beta-ZrSi (Cmcm) | r2SCAN meta-GGA | energy liberated by reaction with solid Al: 0.05 eV per Al atom | first-step aluminum uptake by weight of starting material: 33.9 %
LaOBr (P4/nmm) | r²SCAN+rVV10 | energy liberated by reaction with solid Al: 0.00 eV per Al atom | first-step aluminum uptake by weight of starting material: 0.0 %
DyNi2Si (Pnma) | r2SCAN meta-GGA | energy liberated by reaction with solid Al: 0.97 eV per Al atom | first-step aluminum uptake by weight of starting material: 4.9 %
Ta2Ni3Be (P6_3/mmc) | r2SCAN meta-GGA (remark: the crystal is unstable) | energy liberated by reaction with solid Al: 2.19 eV per Al atom
La2O2Br (I4/mmm) | r²SCAN+rVV10 (remark: the crystal is unstable) | energy liberated by reaction with solid Al: 2.24 eV per Al atom
DyScP2 (R-3m) | r2SCAN meta-GGA | energy liberated by reaction with solid Al: 0.02 eV per Al atom | first-step aluminum uptake by weight of starting material: 40.1 %
CaF2-type NiSi2 | r2SCAN meta-GGA | energy liberated by reaction with solid Al: 0.76 eV per Al atom | first-step aluminum uptake by weight of starting material: 11.7 %
Ni3ZnAl6 (P-3m1) | r2SCAN meta-GGA (remark: the crystal is unstable) | energy liberated by reaction with solid Al: 0.09 eV per Al atom
AuCu3-type ThIn3 | r2SCAN meta-GGA | energy liberated by reaction with solid Al: 0.00 eV per Al atom | first-step aluminum uptake by weight of starting material: 0.0 %